DFT results

Compound	Space group	Theory	Result
trigonal IrTeBr	P-3m1	r2SCAN with spin-orbit coupling	valence-band-edge spin splitting calculated with r²SCAN 0.000 meV; Rashba parameter at the VBM (r2SCAN) 0.00 eV Å; conduction-band-edge spin splitting calculated with r²SCAN 0.000 meV; Rashba parameter at the conduction band minimum (r2SCAN) 0.00 eV Å; valley splitting Δv of the valence band edge at the r²SCAN level 0.000 meV
orthorhombic BiSeI	Pnma	r2SCAN with spin-orbit coupling	valence-band-edge spin splitting calculated with r²SCAN 0.000 meV; Rashba parameter at the VBM (r2SCAN) 0.00 eV Å; conduction-band-edge spin splitting calculated with r²SCAN 0.000 meV; Rashba parameter at the conduction band minimum (r2SCAN) 0.00 eV Å; valley splitting Δv of the valence band edge at the r²SCAN level 0.000 meV
orthorhombic CsBaBr3	Cmcm	r2SCAN with spin-orbit coupling	valence-band-edge spin splitting calculated with r²SCAN 0.000 meV; Rashba parameter at the VBM (r2SCAN) 0.00 eV Å; conduction-band-edge spin splitting calculated with r²SCAN 0.000 meV; Rashba parameter at the conduction band minimum (r2SCAN) 0.00 eV Å; valley splitting Δv of the valence band edge at the r²SCAN level 0.000 meV
rhombohedral Rb4BiSnI3	R3m	r2SCAN with spin-orbit coupling	valence-band-edge spin splitting calculated with r²SCAN 86 meV; conduction-band-edge spin splitting calculated with r²SCAN 16 meV; Rashba parameter at the conduction band minimum (r2SCAN) 1.07 eV Å; fraction of the CBM spin texture along a single axis (r2SCAN) 50 %; overall single-axis fraction of the CBM spin texture (r2SCAN) 50 %
monoclinic Tl2MoO4	C2	r2SCAN with spin-orbit coupling	valence-band-edge spin splitting calculated with r²SCAN 1 meV; Rashba parameter at the VBM (r2SCAN) 0.04 eV Å; conduction-band-edge spin splitting calculated with r²SCAN 107 meV; valley splitting Δv of the valence band edge at the r²SCAN level 0.000 meV
trigonal CsPt2ScTe6	P-31m	r2SCAN with spin-orbit coupling	valence-band-edge spin splitting calculated with r²SCAN 0.000 meV; Rashba parameter at the VBM (r2SCAN) 0.00 eV Å; conduction-band-edge spin splitting calculated with r²SCAN 0.000 meV; Rashba parameter at the conduction band minimum (r2SCAN) 0.00 eV Å; valley splitting Δv of the valence band edge at the r²SCAN level 0.000 meV
orthorhombic Cs2SrMgBi2	Pmc21	r2SCAN with spin-orbit coupling	valence-band-edge spin splitting calculated with r²SCAN 9 meV; Rashba parameter at the VBM (r2SCAN) 0.50 eV Å; r²SCAN VB-edge uniaxial spin fraction 100 %; r2SCAN overall share of valence-band-edge spins along a single axis 99 %; conduction-band-edge spin splitting calculated with r²SCAN 15 meV
orthorhombic LiGeIrO4	Imma	r2SCAN with spin-orbit coupling	valence-band-edge spin splitting calculated with r²SCAN 0.000 meV; Rashba parameter at the VBM (r2SCAN) 0.00 eV Å; conduction-band-edge spin splitting calculated with r²SCAN 0.000 meV; Rashba parameter at the conduction band minimum (r2SCAN) 0.00 eV Å; valley splitting Δv of the valence band edge at the r²SCAN level 0.000 meV
monoclinic CdS2O7	P21	r2SCAN with spin-orbit coupling	valence-band-edge spin splitting calculated with r²SCAN 1 meV; Rashba parameter at the VBM (r2SCAN) 0.03 eV Å; conduction-band-edge spin splitting calculated with r²SCAN 0.000 meV; Rashba parameter at the conduction band minimum (r2SCAN) 0.00 eV Å; valley splitting Δv of the valence band edge at the r²SCAN level 0.000 meV
cubic Hg3Te2Cl2	I213	r2SCAN with spin-orbit coupling	valence-band-edge spin splitting calculated with r²SCAN 7 meV; conduction-band-edge spin splitting calculated with r²SCAN 15 meV; valley splitting Δv of the valence band edge at the r²SCAN level 0.000 meV
cubic SrCaSn	F-43m	r2SCAN with spin-orbit coupling	valence-band-edge spin splitting calculated with r²SCAN 1 meV; Rashba parameter at the VBM (r2SCAN) 0.11 eV Å; conduction-band-edge spin splitting calculated with r²SCAN 0.000 meV; Rashba parameter at the conduction band minimum (r2SCAN) 0.05 eV Å; fraction of the CBM spin texture along a single axis (r2SCAN) 50 %
orthorhombic AgHgSbSe2S	Cmc21	r2SCAN with spin-orbit coupling	valence-band-edge spin splitting calculated with r²SCAN 16 meV; Rashba parameter at the VBM (r2SCAN) 0.32 eV Å; r²SCAN VB-edge uniaxial spin fraction 99 %; r2SCAN overall share of valence-band-edge spins along a single axis 99 %; conduction-band-edge spin splitting calculated with r²SCAN 38 meV
monoclinic TlInCl2	P21/m	r2SCAN with spin-orbit coupling	valence-band-edge spin splitting calculated with r²SCAN 0.000 meV; Rashba parameter at the VBM (r2SCAN) 0.00 eV Å; conduction-band-edge spin splitting calculated with r²SCAN 0.000 meV; Rashba parameter at the conduction band minimum (r2SCAN) 0.00 eV Å; valley splitting Δv of the valence band edge at the r²SCAN level 0.000 meV
monoclinic NaAgHgO2	Cc	r2SCAN with spin-orbit coupling	valence-band-edge spin splitting calculated with r²SCAN 10 meV; conduction-band-edge spin splitting calculated with r²SCAN 6 meV; Rashba parameter at the conduction band minimum (r2SCAN) 0.06 eV Å; fraction of the CBM spin texture along a single axis (r2SCAN) 51 %; valley splitting Δv of the valence band edge at the r²SCAN level 10 meV
tetragonal Li2MgSiSe4	I-4	r2SCAN with spin-orbit coupling	valence-band-edge spin splitting calculated with r²SCAN 3 meV; Rashba parameter at the VBM (r2SCAN) 0.11 eV Å; r²SCAN VB-edge uniaxial spin fraction 76 %; conduction-band-edge spin splitting calculated with r²SCAN 1 meV; Rashba parameter at the conduction band minimum (r2SCAN) 0.06 eV Å
Bi2HgF8	C2/m	r2SCAN with spin-orbit coupling	valence-band-edge spin splitting calculated with r²SCAN 0.000 meV; Rashba parameter at the VBM (r2SCAN) 0.00 eV Å; conduction-band-edge spin splitting calculated with r²SCAN 0.000 meV; Rashba parameter at the conduction band minimum (r2SCAN) 0.00 eV Å; valley splitting Δv of the valence band edge at the r²SCAN level 0.000 meV